Simulation summary

crystal & symmetry & theory & electron density of states mass [m_e] & effective density of conduction states at 300 K [per cm³] & distance to the next conduction band of its spin [eV] & distance to the conduction bottom of the other spin [eV] & hole density of states mass [m_e] & effective density of valence states at 300 K [per cm³] \\
\hline
Cs$_2$KCeCl$_6$ & No. 225 & r²SCAN+U & 25 & 3.1e+21 & 0.00 & 0.83 & 22 & 2.6e+21 \\